Crystal  Case  Theory  Remark  Result
2×1 reconstruction of Si(100) with one NH$_2$ and one H coadsorbed on each dimer and NH$_2$ at the same end of every dimer in a row  reaction [C4H9S]* + MoO2Cl2 → Cl* + [C4H9S]MoO2Cl at a full inhibitor layer of butanethiol (bound by BuSH + NH2* → C4H9S* + NH3; 3.4 per nm²), lateral cell area 1.18 nm², under 10 Pa of gas  transition-state theory on rev-vdW-DF2//r²SCAN+rVV10  not checked against measurements; an unconfirmed saddle; with estimated vibrations  Arrhenius parameter E$_a$ for the rate constant from the adsorbed state at 400 °C 1.16 eV; log10(k/s⁻¹) from the adsorbed state at 400 °C 1.7; log10 of the reverse rate constant in s⁻¹ at 400 °C 3.0; log10 γ (γ = reaction probability per collision) at 400 °C -13.3
amorphous Al$_2$O$_3$ surface with an OH density of 7.2 nm⁻²  reaction [C8H19O3P]* + Mo(CO)6 → [C8H19O3P]Mo(CO)5* + CO at a full inhibitor layer of octylphosphonic acid (bound by OctPO3H2 → OctPO3H2*; 4.5 per nm²), lateral cell area 1.11 nm², under 10 Pa of gas  transition-state theory on rev-vdW-DF2//r²SCAN+rVV10  not checked against measurements; from a constrained structure, not a true saddle; one patch of a glass that a learned potential made; the reference layer relaxed to a lower form; the slab has a lower form; with estimated vibrations  Arrhenius parameter E$_a$ for the rate constant from the adsorbed state at 250 °C 5.44 eV; log10(k/s⁻¹) from the adsorbed state at 250 °C -40.2; log10 γ (γ = reaction probability per collision) at 250 °C -53.5
bare (110) face of tungsten  reaction Mo(cht)(CO)3 → Mo(cht)(CO)2* + CO* (Mo(cht)(CO)3 = tricarbonyl(cycloheptatriene)molybdenum) at a full inhibitor layer of aniline (bound by aniline → C6H6N* + ½ H2; 2.7 per nm²), lateral cell area 1.48 nm², under 10 Pa of gas  transition-state theory on optB88-vdW//r²SCAN+rVV10  not checked against measurements; from a constrained structure, not a true saddle; with estimated vibrations  Arrhenius parameter E$_a$ for the rate constant from the adsorbed state at 250 °C 0.10 eV; log10(k/s⁻¹) from the adsorbed state at 250 °C 8.8; log10 of the reverse rate constant in s⁻¹ at 250 °C 3.8; log10 of the forward rate per site in s⁻¹ at 250 °C, ignoring the reverse reaction 2.3
bare (0001) face of ruthenium  reaction Hf(NMe2)4 → C8H23HfN4* + H* (by C-H scission; Hf(NMe2)4 = tetrakis(dimethylamido)hafnium) at a full inhibitor layer of CF3C2H4SH (bound by CF3C2H4SH → C3H4SF3* + ½ H2; 5.7 per nm²), lateral cell area 1.57 nm², under 10 Pa of gas  transition-state theory on rev-vdW-DF2//r²SCAN+rVV10  not checked against measurements; a surface atom is drawn up, over an unknown barrier; from a constrained structure, not a true saddle; with estimated vibrations  Arrhenius parameter E$_a$ for the rate constant from the adsorbed state at 250 °C 5.63 eV; log10(k/s⁻¹) from the adsorbed state at 250 °C -45.6; log10 γ (γ = reaction probability per collision) at 250 °C -61.5
OH-terminated wurtzite ZnO(0001) with a bridging hydroxyl density of 5.6 nm⁻²  reaction Hf(NMe2)4 → Hf(NMe2)3* + NMe2* (Hf(NMe2)4 = tetrakis(dimethylamido)hafnium) at a full inhibitor layer of (dimethylamino)trimethylsilane (bound by SiMe3(NMe2) + H* → SiC3H9* + C2H7N; 2.8 per nm²), lateral cell area 1.44 nm², under 10 Pa of gas  transition-state theory on HSE06-D3(BJ)//r²SCAN+rVV10  not checked against measurements; an unconfirmed saddle; the polar slab has an unscreened field; with estimated vibrations  Arrhenius parameter E$_a$ for the rate constant from the adsorbed state at 250 °C 2.42 eV; log10(k/s⁻¹) from the adsorbed state at 250 °C -15.6; log10 of the forward rate per site in s⁻¹ at 250 °C, ignoring the reverse reaction -25.8
Si$_{0.5}$Ge$_{0.5}$(100)-2×1 surface with one hydrogen atom bonded to each end of every dimer  reaction Ge-H* + Ru(dmbd)(CO)3 → Ge-Ru(CO)3(dmbd·H)* (Ru(dmbd)(CO)3 = tricarbonyl(2,3-dimethylbutadiene)ruthenium), lateral cell area 1.22 nm², under 10 Pa of gas  transition-state theory on rev-vdW-DF2//r²SCAN+rVV10  this method missed its lab check on sticking probabilities; one random arrangement of the alloy; the saddle may be that of another motion  Arrhenius parameter E$_a$ for the rate constant from the adsorbed state at 250 °C 1.31 eV; log10(k/s⁻¹) from the adsorbed state at 250 °C -0.2; log10 of the reverse rate constant in s⁻¹ at 250 °C 1.5; log10 of the forward rate per site in s⁻¹ at 250 °C, ignoring the reverse reaction -10.1
amorphous Si3N4 with 4.3 NH2 and 4.3 NH per nm²  reaction N-H* + MoCl5 → N-MoCl4* + HCl at a full inhibitor layer of phenol (bound by phenol → C6H5O* + H*; 1.7 per nm²), 1.16 nm² cell, gas at 10 Pa  transition-state theory on r²SCAN+rVV10  not checked against measurements; its edge-sharing tetrahedra may be unusually reactive; one patch of a glass that a learned potential made; the slab has a lower form; with estimated vibrations  Arrhenius parameter E$_a$ for the rate constant from the adsorbed state at 400 °C 1.03 eV; log₁₀ of the Arrhenius prefactor for the surface reaction starting from the adsorbed state, in s⁻¹, at 400 °C 13.2; log10(k/s⁻¹) from the adsorbed state at 400 °C 5.5; log10 of the reverse rate constant in s⁻¹ at 400 °C 9.1; log10 γ (γ = reaction probability per collision) at 400 °C -2.0
amorphous SiO$_2$ surface with an OH density of 4.1 nm⁻²  reaction O-H* + Cu(hfac)2 → O-Cu(hfac)* + Hhfac (Cu(hfac)2 = bis(hexafluoroacetylacetonato)copper) at a full inhibitor layer of (dimethylamino)trimethylsilane (bound by SiMe3(NMe2) + H* → SiC3H9* + C2H7N; 2.8 per nm²), less one molecule per cell,, lateral cell area 1.45 nm², under 10 Pa of gas  transition-state theory on optB88-vdW//r²SCAN+rVV10  not checked against measurements; an unconfirmed saddle; one patch of a glass that a learned potential made; the slab has a lower form; with estimated vibrations  Arrhenius parameter E$_a$ for the rate constant from the adsorbed state at 250 °C 1.20 eV; log10(k/s⁻¹) from the adsorbed state at 250 °C 0.7; log10 of the reverse rate constant in s⁻¹ at 250 °C 10.9; log10 γ (γ = reaction probability per collision) at 250 °C -6.6
TiN(100) (clean surface)  reaction C8H11O2Si* + H2 → C8H12O2Si + H* at a full inhibitor layer of trimethoxy(phenyl)silane (bound by SiPh(OMe)3 → SiC8H11O2* + CH3O*; 1.1 per nm²), lateral cell area 1.78 nm², under 10 Pa of gas  transition-state theory on r²SCAN+rVV10  this method missed its lab check on layers' densities and losses; its electronic state is in doubt; other bonds change too  Arrhenius parameter E$_a$ for the rate constant from the adsorbed state at 250 °C 2.21 eV; log₁₀ of the Arrhenius prefactor for the surface reaction starting from the adsorbed state, in s⁻¹, at 250 °C 11.1; log10(k/s⁻¹) from the adsorbed state at 250 °C -10.2; log10 of the reverse rate constant in s⁻¹ at 250 °C 6.7; −k$_B$ d ln k$_{des}$/d(1/T) of the gaseous product at 250 °C 0.96 eV; log10 of the attempt frequency for desorption of the volatile product in s⁻¹ at 250 °C 20.7
Mo(110) with a (2×1) array of threefold-coordinated O adatoms at a coverage of 0.5 ML  reaction [C4H9S]* + MoCl5 → Cl* + [C4H9S]MoCl4 at a full inhibitor layer of butanethiol (bound by BuSH → C4H9S* + ½ H2; 5.0 per nm²), lateral cell area 1.82 nm², under 10 Pa of gas  transition-state theory on optB88-vdW//r²SCAN+rVV10  not checked against measurements; an unconfirmed saddle; each molecule is taken to wait as the bound ion; the adsorbed precursor is ionized, so this holds only at about one per cell; with estimated vibrations  Arrhenius parameter E$_a$ for the rate constant from the adsorbed state at 400 °C 1.70 eV; log10(k/s⁻¹) from the adsorbed state at 400 °C -0.3
bare Cu(111)  reaction [C2H3O2]* + Ru(EtCp)(dmpd) → dmpd* + [C2H3O2]Ru(EtCp)* (Ru(EtCp)(dmpd) = (2,4-dimethylpentadienyl)(ethylcyclopentadienyl)ruthenium) at a full inhibitor layer of acetic acid (bound by AcOH → C2H3O2* + ½ H2; 6.7 per nm²), 1.48 nm² cell, gas at 10 Pa  transition-state theory on optB88-vdW//r²SCAN+rVV10  not checked against measurements; a surface atom is drawn up, over an unknown barrier; from a constrained structure, not a true saddle; with estimated vibrations  Arrhenius parameter E$_a$ for the rate constant from the adsorbed state at 250 °C 3.92 eV; log10(k/s⁻¹) from the adsorbed state at 250 °C -23.7; log10 γ (γ = reaction probability per collision) at 250 °C -38.1
amorphous MoO$_3$ with 4.1 OH/nm² (model of the native oxide on Mo)  reaction O-H* + Ru(tmm)(CO)3 → O-Ru(CO)3(tmm·H)* (Ru(tmm)(CO)3 = tricarbonyl(trimethylenemethane)ruthenium) at a full inhibitor layer of pyridine (bound by pyridine → C5H4N* + H*; 2.0 per nm²), less one molecule per cell,, lateral cell area 1.46 nm², under 10 Pa of gas  transition-state theory on rev-vdW-DF2//r²SCAN+rVV10  not checked against measurements; a structure isn't fully relaxed; from a constrained structure, not a true saddle; one patch of a glass that a learned potential made; with estimated vibrations  Arrhenius parameter E$_a$ for the rate constant from the adsorbed state at 250 °C 0.67 eV; log10(k/s⁻¹) from the adsorbed state at 250 °C 6.7; log10 of the reverse rate constant in s⁻¹ at 250 °C 5.6; log10 of the forward rate per site in s⁻¹ at 250 °C, ignoring the reverse reaction -1.4
AlN(0001), with NH2 on three in four of the top Al atoms and NH3 on the rest  reaction N-H* + Si(nPr)(OMe)3 → N-Si(nPr)(OMe)2* + MeOH (Si(nPr)(OMe)3 = trimethoxy(propyl)silane), 1.00 nm² cell, gas at 10 Pa  transition-state theory on ωB97M-V//r²SCAN+rVV10  r2SCAN+rVV10 missed its lab check on sticking probabilities; a higher saddle may lie on the way; an unconfirmed saddle; from a constrained structure, not a true saddle; the polar slab has an unscreened field  Arrhenius parameter E$_a$ for the rate constant from the adsorbed state at 250 °C 2.10 eV; log10(k/s⁻¹) from the adsorbed state at 250 °C -11.3; log10 of the reverse rate constant in s⁻¹ at 250 °C 1.1; log10 γ (γ = reaction probability per collision) at 250 °C -21.8
amorphous HfO$_2$ surface with an OH density of 6.7 nm⁻²  reaction O-H* + Hf(MeCp)2Me2 → O-Hf(MeCp)2Me* + CH4 (Hf(MeCp)2Me2 = dimethylbis(methylcyclopentadienyl)hafnium) at a full inhibitor layer of acetylacetone (enol) (bound by Hacac + OH* → C5H7O2* + H2O; 3.3 per nm²), less one molecule per cell,, lateral cell area 1.19 nm², under 10 Pa of gas  transition-state theory on optB88-vdW//r²SCAN+rVV10  not checked against measurements; a surface atom is drawn up, over an unknown barrier; an unconfirmed saddle; one patch of a glass that a learned potential made; with estimated vibrations  Arrhenius parameter E$_a$ for the rate constant from the adsorbed state at 250 °C 1.60 eV; log10(k/s⁻¹) from the adsorbed state at 250 °C -4.1; log10 of the reverse rate constant in s⁻¹ at 250 °C -11.0; log10 γ (γ = reaction probability per collision) at 250 °C -14.4
wurtzite CoO(0001) with 5.7 bridging OH per nm² (a model of cobalt's native oxide)  reaction O-H* + HfCl4 → O-HfCl3* + HCl at a full inhibitor layer of 3-hexyne (bound by hexyne + H* → C6H11*; 2.8 per nm²), 1.40 nm² cell, gas at 10 Pa  transition-state theory on HSE06-D3(BJ)//r²SCAN+rVV10  not checked against measurements; from a constrained structure, not a true saddle; the true top may be higher; with estimated vibrations  Arrhenius parameter E$_a$ for the rate constant from the adsorbed state at 250 °C 0.80 eV; log10(k/s⁻¹) from the adsorbed state at 250 °C 3.9; log10 γ (γ = reaction probability per collision) at 250 °C -9.4
bare cubic TaN(100), distorted  reaction MoO2Br2 → MoO2Br* + Br*, 1.54 nm² cell, gas at 10 Pa  transition-state theory on r²SCAN+rVV10  this method missed its lab check on sticking probabilities; a structure isn't fully relaxed; other bonds change too; the ideal slab's distortion is peculiar to this cell  Arrhenius parameter E$_a$ for the rate constant from the adsorbed state at 250 °C 0.57 eV; log₁₀ of the Arrhenius prefactor for the surface reaction starting from the adsorbed state, in s⁻¹, at 250 °C 12.8; log10(k/s⁻¹) from the adsorbed state at 250 °C 7.3; log10 of the reverse rate constant in s⁻¹ at 250 °C 10.5; log10 of the forward rate per site in s⁻¹ at 250 °C, ignoring the reverse reaction 4.1
a-Ta$_2$O$_5$/O-Ru(EtCp)* with 4.7 OH nm⁻², formed via O-H* + Ru(EtCp)(dmpd) → O-Ru(EtCp)* + Hdmpd  reaction Ru(EtCp)* + H2 → RuH(EtCp)* + H* (with that H on an atom that held the fragment), lateral cell area 1.27 nm², under 10 Pa of gas  transition-state theory on r²SCAN+rVV10  not checked against measurements; a bond of the adsorbed molecule is much longer than in the gas; one patch of a glass that a learned potential made; the precursor's own reaction is doubtful; the slab has a lower form  Arrhenius parameter E$_a$ for the rate constant from the adsorbed state at 250 °C 1.16 eV; log₁₀ of the Arrhenius prefactor for the surface reaction starting from the adsorbed state, in s⁻¹, at 250 °C 13.0; log10(k/s⁻¹) from the adsorbed state at 250 °C 1.8; log10 of the forward rate per site in s⁻¹ at 250 °C, ignoring the reverse reaction -4.5
bare β-Mo2N(001)  reaction MoO2Cl2 → MoO2Cl* + Cl*, lateral cell area 1.44 nm², under 10 Pa of gas  transition-state theory on r²SCAN+rVV10  this method missed its lab check on sticking probabilities; its electronic state is in doubt; r2SCAN+rVV10's magnetism here may be an artefact; the slab has a lower form  Arrhenius parameter E$_a$ for the rate constant from the adsorbed state at 250 °C 0.38 eV; log₁₀ of the Arrhenius prefactor for the surface reaction starting from the adsorbed state, in s⁻¹, at 250 °C 13.0; log10(k/s⁻¹) from the adsorbed state at 250 °C 9.4; log10 of the reverse rate constant in s⁻¹ at 250 °C 12.0; log10 of the forward rate per site in s⁻¹ at 250 °C, ignoring the reverse reaction 4.2
bare Ir(111)  reaction Ru(EtCp)2 → C14H17Ru* + H* (by C-H scission; Ru(EtCp)2 = bis(ethylcyclopentadienyl)ruthenium), 1.02 nm² cell, gas at 10 Pa  transition-state theory on optB88-vdW//r²SCAN+rVV10  r2SCAN+rVV10 missed its lab check on sticking probabilities; a higher saddle may lie on the way; crowded by its periodic images; the adsorbed molecule has a nearly broken bond; with estimated vibrations  Arrhenius parameter E$_a$ for the rate constant from the adsorbed state at 250 °C 0.88 eV; log10(k/s⁻¹) from the adsorbed state at 250 °C 4.8
bare (0001) face of cobalt  reaction Ru(tmm)(CO)3 → C7H5O3Ru* + H* (by C-H scission; Ru(tmm)(CO)3 = tricarbonyl(trimethylenemethane)ruthenium) at a full inhibitor layer of butanal (bound by butanal → C4H7O* + ½ H2; 6.1 per nm²), lateral cell area 1.47 nm², under 10 Pa of gas  transition-state theory on optB88-vdW//r²SCAN+rVV10  not checked against measurements; a structure isn't fully relaxed; from a constrained structure, not a true saddle; the inhibitors move aside, over an unknown barrier; with estimated vibrations  Arrhenius parameter E$_a$ for the rate constant from the adsorbed state at 250 °C 4.57 eV; log10(k/s⁻¹) from the adsorbed state at 250 °C -31.8; log10 γ (γ = reaction probability per collision) at 250 °C -45.6
unpassivated (010)-oriented NiSi (Pnma axes, with b the smallest lattice constant)  reaction [C4H9S]* + Hf(NMe2)4 → NMe2* + [C4H9S]Hf(NMe2)3 (Hf(NMe2)4 = tetrakis(dimethylamido)hafnium) at a full inhibitor layer of butanethiol (bound by BuSH → C4H9S* + H*; 4.4 per nm²), less one molecule per cell,, lateral cell area 1.13 nm², under 10 Pa of gas  transition-state theory on rev-vdW-DF2//r²SCAN+rVV10  not checked against measurements; crowded by its periodic images; from a constrained structure, not a true saddle; the reference layer relaxed to a lower form; the slab has a lower form; with estimated vibrations  Arrhenius parameter E$_a$ for the rate constant from the adsorbed state at 250 °C 2.29 eV; log10(k/s⁻¹) from the adsorbed state at 250 °C -13.8
bare Pt(111)  reaction C5H7O2* + H2 → Hacac + H* at a full inhibitor layer of acetylacetone (enol) (bound by Hacac → C5H7O2* + ½ H2; 2.4 per nm²), 1.67 nm² cell, gas at 10 Pa  transition-state theory on optB88-vdW//r²SCAN+rVV10  r2SCAN+rVV10 missed its lab check on layers' densities and losses; the saddle may be that of another motion  Arrhenius parameter E$_a$ for the rate constant from the adsorbed state at 250 °C 0.53 eV; log10(k/s⁻¹) from the adsorbed state at 250 °C 5.4; log10 of the reverse rate constant in s⁻¹ at 250 °C 4.9; log10 γ (γ = reaction probability per collision) at 250 °C -6.6
bare W-terminated WC(0001)  reaction Ru(dmbd)(CO)3 → C9H9O3Ru* + H* (by C-H scission; Ru(dmbd)(CO)3 = tricarbonyl(2,3-dimethylbutadiene)ruthenium), lateral cell area 0.88 nm², under 10 Pa of gas  transition-state theory on r²SCAN+rVV10  this method missed its lab check on sticking probabilities; a lower path may exist; crowded by its periodic images; with estimated vibrations  Arrhenius parameter E$_a$ for the rate constant from the adsorbed state at 250 °C 0.70 eV; log₁₀ of the Arrhenius prefactor for the surface reaction starting from the adsorbed state, in s⁻¹, at 250 °C 13.3; log10(k/s⁻¹) from the adsorbed state at 250 °C 6.5; log10 of the reverse rate constant in s⁻¹ at 250 °C -2.9; log10 γ (γ = reaction probability per collision) at 250 °C 0.0
amorphous InGaZnO4 with 6.9 OH per nm²  reaction O-H* + Hf(OtBu)4 → O-Hf(OtBu)3* + tBuOH (Hf(OtBu)4 = tetrakis(tert-butoxo)hafnium), 2.33 nm² cell, gas at 10 Pa  transition-state theory on ωB97M-V//r²SCAN+rVV10  r2SCAN+rVV10 missed its lab check on sticking probabilities; includes a rearrangement of the surface; one patch of a glass that a learned potential made; the adsorbed molecule has a nearly broken bond; the slab has a lower form  Arrhenius parameter E$_a$ for the rate constant from the adsorbed state at 250 °C 0.25 eV; log10(k/s⁻¹) from the adsorbed state at 250 °C 9.3